Computed values

Calculations on an In atom (bonded to 5 O; 3.60 Å from the defect) at an O vacancy (charge +2; the missing O was bonded to 1 In, 1 Ga and 2 Zn; nearest metals In at 2.4 Å, Zn at 2.4 Å, Ga at 2.6 Å, Zn at 3.0 Å and Zn at 3.2 Å) in InGaZnO4 quenched into the amorphous state at 270 K ps⁻¹ with LAK on r2SCAN geometries (remark: such values missed their lab check, which had only other elements; a learned potential made the glass; the sign means little, as η is near 1) yield a C_Q(¹¹⁵In) of 205 MHz.